amorphous SiO2 with 4.1 OH per nm², surface O atom (bonded to H and Si, and to Al of the adsorbate; donating an H bond to O; 0.5 Å below the adsorbate-free surface's top heavy atom) beside the adsorbed product of the step O-H* + AlCl3 → O-AlCl2* + HCl, coverage 0.69 per nm² / PBEsol ΔSCF on r2SCAN+rVV10 geometries (remark: its lab check passed, but had no case like this; one small patch, and a learned potential made the glass; the surface is metastable, as it has a lower form; the product may have lower forms) / O 1s binding energy (referenced to the vacuum level of the adsorbate-free surface, calibrated to one measured line) 539.50 eV / XPS chemical shift of O 1s from the substrate component 1.34 eV
(-111)-oriented monoclinic HfO<sub>2</sub> after surface hydroxylation (2.3 × 10¹⁴ terminal and 2.3 × 10¹⁴ bridging OH groups/cm²), surface O atom (bonded to H and Hf, and to Si of the adsorbate; 0.1 Å above the adsorbate-free surface's top heavy atom) beside intact adsorbed Si(OEt)4, θ = 0.76 nm⁻² / HSE06 ΔSCF on r2SCAN+rVV10 geometries (remark: its lab check passed, but had no case like this) / O 1s binding energy (referenced to the vacuum level of the adsorbate-free surface, calibrated to one measured line) 537.18 eV / XPS chemical shift of O 1s from the substrate component 1.98 eV
a-Al<sub>2</sub>O<sub>3</sub> (7.2 OH/nm²), surface O atom (bonded to 3 Al, and to Hf of the adsorbate; 1.8 Å below the adsorbate-free surface's top heavy atom) beside intact adsorbed HfCl4, θ = 0.90 nm⁻² / HSE06 ΔSCF on r2SCAN+rVV10 geometries (remark: its lab check passed, but had no case like this; one small patch, and a learned potential made the glass; the surface is metastable, as it has a lower form; a bond of the surface opens) / O 1s binding energy (referenced to the vacuum level of the adsorbate-free surface, calibrated to one measured line) 535.96 eV / XPS chemical shift of O 1s from the substrate component -0.03 eV